DFT results

Crystal  Method  Band offset VBM(ZnTe) − VBM(CuAlSe2) [eV]  Band offset CBM(ZnTe) − CBM(CuAlSe2) [eV]
zinc-blende ZnTe(110) grown on tetragonal CuAlSe2(101)  r²SCAN+rVV10 with HSE06 band edges  0.330  0.0538